GaP(110) clean surface, reaction Zn (adatom) + Ga (top layer) → Zn (top layer) + Ga (adatom) (an adatom's exchange into the top layer), cell cross-section 1.25 nm² parallel to the surface by transition-state theory on HSE06-D3(BJ)//r2SCAN+rVV10 (remark: not checked against measurements) → decadic logarithm of the kinetic constant for passing over the barrier, k in s⁻¹, at 400 °C 2.5, decadic logarithm of the kinetic constant for passing over the barrier, k in s⁻¹, at 550 °C 4.4, decadic logarithm of the kinetic constant for passing over the barrier, k in s⁻¹, at 700 °C 5.7
clean Si(001)-2×1, reaction NH3(g) → NH2* + H* (dissociative adsorption) at neighbouring atoms of two dimers in one row (bare Ge and bare Ge), 2.36 nm² cell by transition-state theory on r2SCAN+rVV10 (remark: this method missed its lab check on barriers; a state with two lone dangling bonds may have a lower, spin-polarized form; the adsorbed state is at another site) → log10 of the rate constant in s⁻¹ from the adsorbed state at 400 °C 1.5, log10 of the rate constant in s⁻¹ from the adsorbed state at 600 °C 4.0, log10 of the rate constant in s⁻¹ from the adsorbed state at 800 °C 5.6, log10 of the rate constant in s⁻¹ from the adsorbed state at 1000 °C 6.8
InN(10$\bar{1}$0) clean surface, reaction Mg(C5H5)2(g) → MgC5H5* + C5H5* (dissociative adsorption; MgC5H5 goes to the N atom and C5H5 to the In atom) at two bonded surface atoms (bare In and bare N), cell cross-section 1.61 nm² parallel to the surface by transition-state theory on r2SCAN+rVV10 (remark: this method missed its lab check on barriers; a higher saddle may lie on the way; the saddle covers only a later part of the step; the saddle may be that of another motion) → decadic logarithm of the kinetic constant in 1/s for an intermediate crossing the barrier at 400 °C 6.3, decadic logarithm of the kinetic constant in 1/s for an intermediate crossing the barrier at 550 °C 7.5, decadic logarithm of the kinetic constant in 1/s for an intermediate crossing the barrier at 700 °C 8.3
hydroxylated ZrO$_{2}$ (monoclinic) ($\bar{1}$11), 4.5 bridging OH/nm^2, reaction O-H* + Ti(NMe2)4 → O-Ti(NMe2)3* + HNMe2 (first ligand exchange), cell cross-section 1.33 nm² parallel to the surface by transition-state theory on rev-vdW-DF2//r2SCAN+rVV10 (remark: r2SCAN+rVV10 missed its lab check on barriers) → log10 of the rate constant in s⁻¹ from the adsorbed state at 100 °C 11.7, log10 of the rate constant in s⁻¹ from the adsorbed state at 200 °C 11.9, log10 of the rate constant in s⁻¹ from the adsorbed state at 300 °C 12.1, log10 of the rate constant in s⁻¹ from the adsorbed state at 400 °C 12.2
amorphous SiO2 with 4.1 OH per nm², etch step (*O)2SiF2 + HF(g) + iPrOH(g) → (*O)SiF3 + *OH + CH3(CH(CH3)(OH))(g) (HF breaking the Si-O back bond, with iPrOH as the proton's relay; once the site has reacted with 1 HF), at the Si that starts bonded to F at 1.57, F at 1.58, O at 1.60 and O at 1.61 Å, whose 1.61 Å bond breaks, 1.45 nm² cell by transition-state theory on HSE06-D3(BJ)//r2SCAN+rVV10 (remark: r2SCAN+rVV10 missed its lab check on barriers; one patch of a glass that a learned potential made; one site of one small amorphous model; the products lie above the transition state; the surface is metastable, as it has a lower form) → log10 of the rate constant in s⁻¹ for reaction from the adsorbed state at 25 °C 3.8, log10 of the rate constant in s⁻¹ for reaction from the adsorbed state at 250 °C 7.8, log10 of the rate constant in s⁻¹ for reaction from the adsorbed state at 600 °C 9.9
otherwise clean Si(001)-2×1, strained by +1.5% in its plane, reaction SiH2* → SiH* + H* (decomposition of an adsorbed fragment; the group's H moves to a surface Si atom that is bonded to its site) bridging neighbouring atoms of two dimers in one row (Si and Si), 2.44 nm² cell by transition-state theory on rev-vdW-DF2//r2SCAN+rVV10 (remark: r2SCAN+rVV10 missed its lab check on barriers; a bare dimer is flat rather than buckled in some state; a state with two lone dangling bonds may have a lower, spin-polarized form; its electronic state is in doubt; on this stretched face a flat dimer may be lower) → decadic logarithm of the kinetic constant for passing over the barrier, k in s⁻¹, at 400 °C 8.0, decadic logarithm of the kinetic constant for passing over the barrier, k in s⁻¹, at 600 °C 9.2, decadic logarithm of the kinetic constant for passing over the barrier, k in s⁻¹, at 800 °C 10.0, decadic logarithm of the kinetic constant for passing over the barrier, k in s⁻¹, at 1000 °C 10.5
clean Ge-terminated Si(001)-(2×1), reaction S (adatom) + Ge (top layer) → S (top layer) + Ge (adatom) (an adatom's exchange into the top layer), cell cross-section 2.36 nm² parallel to the surface by transition-state theory on r2SCAN+rVV10 (remark: not checked against measurements; a spin crossing wasn't calculated; its electronic state is in doubt) → decadic logarithm of the kinetic constant for passing over the barrier, k in s⁻¹, at 400 °C 5.3, decadic logarithm of the kinetic constant for passing over the barrier, k in s⁻¹, at 600 °C 7.1, decadic logarithm of the kinetic constant for passing over the barrier, k in s⁻¹, at 800 °C 8.2, decadic logarithm of the kinetic constant for passing over the barrier, k in s⁻¹, at 1000 °C 9.0
otherwise clean Ge(001)-2×1, reaction C2H5* → H* + C2H4(g) (β-hydride elimination; the group's β H atom goes to a surface Ge atom that is two bonds from its site) at the two atoms of one dimer (Ge-C2H5 and Ge-H), 2.56 nm² cell by transition-state theory on HSE06-D3(BJ)//r2SCAN+rVV10 (remark: not checked against measurements; the products lie above the transition state) → decadic logarithm of the kinetic constant for passing over the barrier, k in s⁻¹, at 300 °C -3.3, decadic logarithm of the kinetic constant for passing over the barrier, k in s⁻¹, at 400 °C -0.8, decadic logarithm of the kinetic constant for passing over the barrier, k in s⁻¹, at 500 °C 1.0
NH$_{2}$/NH-terminated a-Si$_{3}$N$_{4}$ (4.3 NH$_{2}$ nm⁻², 4.3 NH nm⁻²), etch step (*N)3Si(NH2) + HF(g) + H2O(g) → (*N)2SiF(NH2) + *NH + H2O(g) (HF breaking the Si-N back bond, with H2O as the proton's relay), four-coordinate Si site, Si-N = 1.73/1.73/1.79/1.79 Å in the initial state, 1.79 Å bond dissociates, 1.16 nm² periodic cell by transition-state theory on rev-vdW-DF2//r2SCAN+rVV10 (remark: r2SCAN+rVV10 missed its lab check on barriers; a higher saddle may lie on the way; a lower path may exist; its edge-sharing tetrahedra may be unusually reactive; one patch of a glass that a learned potential made; one site of one small amorphous model; the surface is metastable, as it has a lower form) → log10 of the rate constant in s⁻¹ for reaction from the adsorbed state at 25 °C -8.9, log10 of the rate constant in s⁻¹ for reaction from the adsorbed state at 250 °C 0.6, log10 of the rate constant in s⁻¹ for reaction from the adsorbed state at 600 °C 5.8
Ta(110) with a terrace Cl density of 3.3 per nm², etch step *TaCl3 + *Cl → TaCl4(g) (the Ta is an adatom, and takes Cl from the terrace), simulation cell with a 1.23 nm² cross-section parallel to the surface by transition-state theory on RPBE//r2SCAN+rVV10 (remark: not checked against measurements; a structure isn't fully relaxed; its electronic state is in doubt; the products lie above the transition state) → decimal logarithm of the rate constant for surmounting the barrier (s⁻¹) at T = 25 °C 0.5, decimal logarithm of the rate constant for surmounting the barrier (s⁻¹) at T = 250 °C 5.9, decimal logarithm of the rate constant for surmounting the barrier (s⁻¹) at T = 600 °C 8.8
hydroxylated (0001) slab of hexagonal La$_{2}$O$_{3}$ bearing 10.0 OH per square nanometer of surface, reaction O-H* + Hf(NMe2)4 → O-Hf(NMe2)3* + HNMe2 (first ligand exchange), cell cross-section 1.20 nm² parallel to the surface by transition-state theory on rev-vdW-DF2//r2SCAN+rVV10 (remark: r2SCAN+rVV10 missed its lab check on barriers; the products lie above the transition state) → log10 of the rate constant in s⁻¹ from the adsorbed state at 100 °C 11.5, log10 of the rate constant in s⁻¹ from the adsorbed state at 200 °C 11.7, log10 of the rate constant in s⁻¹ from the adsorbed state at 300 °C 11.8, log10 of the rate constant in s⁻¹ from the adsorbed state at 400 °C 11.9
hydroxyl-covered α-Al$_{2}$O$_{3}$(0001) surface bearing 15.3 bridging OH groups nm⁻², reaction O-H* + (O)2AlEt* → (O)3Al* + C2H6 (later ligand exchange; following O-H* + AlEt3 → O-AlEt2* + C2H6 and then O-H* + O-AlEt2* → (O)2AlEt* + C2H6; the grafted Al is bonded to one Al, two O and one OH of the surface), cell cross-section 1.37 nm² parallel to the surface by transition-state theory on rev-vdW-DF2//r2SCAN+rVV10 (remark: r2SCAN+rVV10 missed its lab check on barriers) → decadic logarithm of the kinetic constant for passing over the barrier, k in s⁻¹, at 100 °C -12.2, decadic logarithm of the kinetic constant for passing over the barrier, k in s⁻¹, at 200 °C -7.1, decadic logarithm of the kinetic constant for passing over the barrier, k in s⁻¹, at 300 °C -3.7, decadic logarithm of the kinetic constant for passing over the barrier, k in s⁻¹, at 400 °C -1.4
clean Rh(111), reaction OH* → O* + H* (ligand's decomposition on a metal; following H2O → OH* + H), cell cross-section 0.99 nm² parallel to the surface by transition-state theory on r2SCAN+rVV10 (remark: r2SCAN+rVV10's magnetism here may be an artefact) → decadic logarithm of the kinetic constant for passing over the barrier, k in s⁻¹, at 100 °C 0.2, decadic logarithm of the kinetic constant for passing over the barrier, k in s⁻¹, at 200 °C 3.0, decadic logarithm of the kinetic constant for passing over the barrier, k in s⁻¹, at 300 °C 4.8, decadic logarithm of the kinetic constant for passing over the barrier, k in s⁻¹, at 400 °C 6.1
Mo(110) with a terrace Cl density of 5.4 per nm², etch step *MoCl3 + *Cl → MoCl4(g) (the Mo is an adatom, and takes Cl from the terrace), simulation cell with a 1.12 nm² cross-section parallel to the surface by transition-state theory on r2SCAN+rVV10 (remark: not checked against measurements; a structure isn't fully relaxed; the products lie above the transition state) → decimal logarithm of the rate constant for surmounting the barrier (s⁻¹) at T = 25 °C 8.4, decimal logarithm of the rate constant for surmounting the barrier (s⁻¹) at T = 250 °C 10.1, decimal logarithm of the rate constant for surmounting the barrier (s⁻¹) at T = 600 °C 11.0
amorphous InGaZnO$_{4}$ with 6.9 OH/nm², reaction O-H* + O-WF5* → (O)2WF4* + HF (later ligand exchange; following O-H* + WF6 → O-WF5* + HF; the grafted W is bonded to one O and one OH of the surface), cell cross-section 1.16 nm² parallel to the surface by transition-state theory on r2SCAN+rVV10 (remark: this method missed its lab check on barriers; one patch of a glass that a learned potential made) → decadic logarithm of the kinetic constant for passing over the barrier, k in s⁻¹, at 100 °C 2.0, decadic logarithm of the kinetic constant for passing over the barrier, k in s⁻¹, at 200 °C 4.4, decadic logarithm of the kinetic constant for passing over the barrier, k in s⁻¹, at 300 °C 5.9, decadic logarithm of the kinetic constant for passing over the barrier, k in s⁻¹, at 400 °C 6.9
H-covered Si(001)-2×1, reaction C (second layer) + Si (top layer) → C (top layer) + Si (second layer) (direct exchange between the top two layers; the two bonded atoms swap places directly, with no adatom or vacancy to help), 2.36 nm² cell by transition-state theory on HSE06-D3(BJ)//r2SCAN+rVV10 (remark: not checked against measurements; a spin crossing wasn't calculated; a structure isn't fully relaxed; its electronic state is in doubt) → decadic logarithm of the kinetic constant for passing over the barrier, k in s⁻¹, at 400 °C -8.6, decadic logarithm of the kinetic constant for passing over the barrier, k in s⁻¹, at 600 °C -3.5, decadic logarithm of the kinetic constant for passing over the barrier, k in s⁻¹, at 800 °C -0.3, decadic logarithm of the kinetic constant for passing over the barrier, k in s⁻¹, at 1000 °C 1.9